isolated slab with 8 metal-atom layers built from bulk ferroelectric Pca21 Hf0.5Zr0.5O2 in the (011) orientation, pristine surfaces, applied biaxial strain -3%, c-axis polarization, Hf and Zr occupying alternate cation planes | one-shot HSE06 on r²SCAN+rVV10 orbitals and geometries (remark: not checked against measurements; includes the effect of the field from its faces' net charge; it may have no barrier to the lower form; only metastable) | (E_slab − N·E_bulk)/(2A), with E_bulk at the same strain as the slab: 1.955 J m⁻² | energy above the unstrained bulk P21/c phase: 679.0 meV per cation
a free-standing (110) film of 8 cation layers cut from cubic (Fm-3m) ZrO2, with 3 H2O taken up on each face per 36 Å² cell | PBEsol on r²SCAN+rVV10 geometries (remark: not checked against measurements; the film left that phase as it relaxed, and what it became depends on the search) | surface excess energy per unit area relative to the parent crystal and gaseous H2O at 0 K, averaged over both sides: -0.632 J m⁻² | excess energy over the bulk monoclinic (P21/c) polymorph and free H2O molecules at 0 K: -36.8 meV per cation